First-principles data

crystal, case, method, remark, change in zero-point energy from the separated reactants to the product [eV]
silicon (100) surface in the 2×1 reconstruction with one fluorine atom at each end of every dimer, "etch step (*Si)2(*SiF)SiF + Cl2(g) → (*Si)2SiClF + *SiClF (Cl2 breaking the Si-Si dimer bond), 1.18 nm² surface cell", r2SCAN+rVV10, the molecule's second half may instead land elsewhere or escape, 0.05